First-principles data

La₃CoSn intermetallic (Pm3̄m, No. 221), Cu at the Co position, 1 out of 8 by GGA-PBEsol (remark: doubtful) → energy of substitution 1.3 eV
AlAs₂Ga₄P₃ (R3m, No. 160), Cd at the Ga position (site 1 of 4), 1 out of 16 by WC (remark: doubtful: the moment doesn't fit the electron count, so bands are partly filled on this k-mesh) → net magnetic moment of the simulation cell (spin only) 0.556 Bohr magnetons, largest single-site spin moment (m_max) 0.061 Bohr magnetons
TaAuAl (P4/nmm) by DFT-LDA → D(E) averaged from about 0.2 eV below to about 0.2 eV above EF 0.505 states/eV per atom
AlGa₄InS₃Te₃ (Cm, No. 8) by DFT-LDA → volume per atom 25 Å³/atom
AlGa₃Mn₃O₁₂Y (R3̄, No. 148) by HSE (remark: not the ground state) → transverse elastic wave velocity in the polycrystal 4.521 km s⁻¹, Debye characteristic temperature from elastic data 702.1 K
BaNiCu₂ intermetallic (R3m, No. 160), neutral Ni-site vacancy, periodic cell with 32 atoms by SOGGA → D(E) averaged from about 0.4 eV below to about 0.4 eV above EF 0.598 states/eV per atom
zirconium telluride Zr₅Te₆ (P3̄m1, No. 164), Mo at the Zr position (site 2 of 4), 1 out of 15 by r²SCAN → cell length a 11.78 angstrom, c 7.114 angstrom, average distance from the impurity site to the 6 nearest atoms 2.858 angstrom, change in cell volume per atom -1.118 %
gold indium chromium sulfide AuInCr₄S₈ (F4̄3m, No. 216), neutral interstitial Cr, periodic cell with 28 atoms by HSE (remark: doubtful: the moment doesn't fit the electron count, so bands are partly filled on this k-mesh) → theoretical maximum gap around the Fermi energy 0.333 eV, theoretical HOMO-LUMO gap 0.000 eV, net magnetic moment of the simulation cell (spin only) 29.5 Bohr magnetons, largest single-site spin moment (m_max) 3.847 Bohr magnetons
W₃Al₈ intermetallic (C2/m, No. 12), (100) facet, film thickness 13.4 Å by HSE03 → work function φ 4.1 eV
BaCaCdAs2 (Cmc21), (100) surface, 4.4 Å film by TM → CBM depth below vacuum 1.8 eV
Pd₉Ag₂Sn intermetallic (P4/mmm, No. 123), In at the Sn position, 1 out of 4 by r²SCAN → cell length a 4.012 angstrom, c 11.64 angstrom, average distance from the impurity site to the 12 nearest atoms 2.810 angstrom, change in cell volume per atom -0.045 %
B2 cobalt monoaluminide, Ni at the Co position, 1 out of 16 by AM05 → D(E) averaged from about 0.4 eV below to about 0.4 eV above EF 0.516 states/eV per atom
PtV2Te6 (C2/m), sheet, 1 layer by HSE06+D3(BJ) → theoretical band gap 0.0 eV
ScZr12Al3 (P4/mmm), neutral Zr vacancy (site 1 of 5), 32-atom cell, from the pure elements by PET-OMat-S (machine-learned potential) → defect formation energy 2.0 eV
ZnCN₂ (zinc carbodiimide) (I4̄2d, No. 122), Hg at the Zn position, 1 out of 12 by r2SCAN+D4 → energy of substitution 2.6 eV
GeO₁₄Sc₄Si₃ (R3̄m, No. 166) by OFR2 → median optical transition energy 8.725 eV
AsMg₄NSb (Cmcm, No. 63) by vdW-DF3-opt2 (remark: doubtful: it includes the strain energy of another functional's geometry) → mixing enthalpy with respect to I4/mmm Mg₄Sb₂N and I4/mmm Mg₄As₂N 15.83 meV/atom
Ba₅Ca intermetallic (P6̄2m, No. 189), (101̄0) facet, film thickness 6.4 Å by GGA-PBEsol (remark: doubtful: the cells may differ in a second way, such as a distortion that only some of them made, so their differences needn't come from the stated change) → work function φ 2.4 eV
NiSe (nickel monoselenide) (P4₂/mnm, No. 136) by r²SCAN → formation energy from the elements -0.3 eV atom⁻¹ [expt.: NiSe (phase not stated): formation enthalpy -14.1 kcal/mol, or -0.306 eV/atom (298 K)]
M-type yttrium orthotantalate, Sc at the Ta position, 1 out of 4 by MS1 (remark: doubtful: it includes the strain energy of another functional's geometry) → energy of substitution 3.2 eV
AsGeNiZr (P4/nmm, No. 129), Al at the Ni position, 1 out of 8 by BEEF-vdW → D(E) averaged from about 0.4 eV below to about 0.4 eV above EF 0.474 states/eV per atom
FrK2CrO4 (I-42m), (100) surface, 15.9 Å film by HSE → CBM depth below vacuum 2.1 eV
Ag₂Br₂Cl₃Cs₃ (Fmmm, No. 69), Te at the Cl position (next to 6 Cs), 1 out of 9 by r²SCAN → net magnetic moment of the simulation cell (spin only) 1 Bohr magnetons
barium platinum arsenide BaPt₂As₂ (I4/mmm, No. 139), neutral Pt-site vacancy, 25-atom cell, chemical potentials of the pure elements by r²SCAN → defect formation energy 1.2 eV